crystal & symmetry & method & result & measured \\
\hline
BiGeTe3 & P-31m & HSE06 & calculated smallest direct band-gap energy Eg,dir 0.83 eV & - \\
Cd5TeS4 & I-4m2 & HSE06 & calculated smallest direct band-gap energy Eg,dir 1.40 eV; calculated Eg^SOC 1.18 eV & CdS0.8Te0.2 (alloy, wurtzite, P63mc): optical gap = 2.0 eV (film, direct allowed transition, optical transmission) \\
KSr2Si4O10F & P2_1/c & HSE06 & calculated smallest direct band-gap energy Eg,dir 6.70 eV & - \\
TiSn2O6 & P4_2/mnm & HSE06 & calculated smallest direct band-gap energy Eg,dir 3.54 eV; calculated Eg^SOC 3.54 eV & - \\
CaMn2O4 & Pbcm & HSE06 & calculated smallest direct band-gap energy Eg,dir 3.90 eV; density ρ 4.64 g/cm3; decomposition energy (negative if stable) -52 meV per atom & density = 4.64 g/cm³ (marokite, single crystal) \\
Li3Fe2CrO6 & C2/m & HSE06 & calculated smallest direct band-gap energy Eg,dir 2.69 eV & - \\
Bi3GeS6 & R-3 & HSE06 & calculated smallest direct band-gap energy Eg,dir 0.62 eV & - \\
Bi7AlGe6O24 & R3 & r2SCANh & calculated smallest direct band-gap energy Eg,dir 4.87 eV; calculated Eg^SOC 4.42 eV; density ρ 6.64 g/cm3; decomposition energy (negative if stable) 59 meV per atom & - \\